Calculated properties

At the DFT (r2SCAN) level, tetragonal LaThPa₈ intermetallic (space group P4/nmm) shows a density of 13.82 g/cm3, an energy relative to competing phases of 51 meV atom⁻¹, an energy of cohesion of 6.04 eV atom⁻¹ and a total DOS at the Fermi energy of 2.06 per eV per atom.